Calculated properties

As1 P1 Ta2 [Imm2] ((001) plane strained biaxially by -3%) was studied in RPBE, where its DOS near EF (about ±0.2 eV) equals 0.125 states/eV per atom.
Within SCAN, Ti2CN [Pmmn] is found to have a DOS near EF (about ±0.2 eV) of 0.266 states/eV per atom.
intermetallic RuNi3CuAl5 [P4mm] (+2.4% shear, axes [100] and [001]) was studied in rev-vdW-DF2, where its DOS near EF (about ±0.2 eV) equals 0.328 states/eV per atom, its strain-induced change in total energy equals 2.216 meV atom⁻¹ and its stress in shear equals 2.416 GPa.
Within DFT (PBEsol), the zirconium tungsten silicide ZrW3Si4 [Pmm2] is found to have a DOS near EF (about ±0.2 eV) of 0.428 states/eV per atom.
Within r2SCAN+rVV10, the vanadium tungsten titanium carbide V2WTi2C5 [R-3m] is found to have a DOS near EF (about ±0.2 eV) of 0.317 states/eV per atom.
TaNbTe4 [P-6m2] (+2% biaxial strain in the (0001) plane, other dimensions held) was studied in rev-vdW-DF2, where its DOS near EF (about ±0.2 eV) equals 1.005 states/eV per atom and its mean biaxial stress (tension positive) equals 2.362 GPa.
Within DFT (PBE), rock-salt BiSe (at p = 2 GPa) is found to have a DOS near EF (about ±0.2 eV) of 0.733 states/eV per atom and an average Fermi velocity of 9.730 10⁵ m/s.
Within r2SCAN meta-GGA, C2 N2 Ti3 V1 [R3m] ((0001) plane strained biaxially by -3%) is found to have a DOS near EF (about ±0.2 eV) of 0.392 states/eV per atom, a strain-induced change in total energy of 35.43 meV atom⁻¹ and a mean biaxial stress (tension positive) of -20.17 GPa.